{"compound": "Cs2Ni(NO3)4", "space_group": "P-1, no. 2", "method": "a symmetry test for polarity (on r2SCAN+U's structure)", "intrinsic ferroelectric switching field Esw [MV/cm]": 0.0}
{"compound": "NaSb3F10", "space_group": "P6_3, no. 173", "method": "a switching path (energies and Berry phases in r2SCAN)", "intrinsic ferroelectric switching field Esw [MV/cm]": 120.8}
{"compound": "Pb3GeBr8", "space_group": "R-3m", "method": "a switching path", "intrinsic ferroelectric switching field Esw [MV/cm]": 0.0}
{"compound": "LiZn2BS4", "space_group": "Pmn2_1, no. 31", "method": "a switching path (energies and Berry phases in r2SCAN)", "intrinsic ferroelectric switching field Esw [MV/cm]": 47.8}
{"compound": "NaTi2SbO6", "space_group": "R3, no. 146", "method": "a switching path (energies and Berry phases in r2SCAN)", "intrinsic ferroelectric switching field Esw [MV/cm]": 17.9}
{"compound": "2H-LiNbSe2", "method": "a symmetry test for polarity (on r2SCAN+rVV10's structure)", "intrinsic ferroelectric switching field Esw [MV/cm]": 0.0}
{"compound": "Sr2NbSbO6", "space_group": "R3", "method": "a switching path (energies and Berry phases in r2SCAN)", "intrinsic ferroelectric switching field Esw [MV/cm]": 11.2}
{"compound": "Ra2Nb2O7", "space_group": "Cmc2_1, no. 36", "method": "a switching path (energies and Berry phases in r2SCAN)", "intrinsic ferroelectric switching field Esw [MV/cm]": 7.4}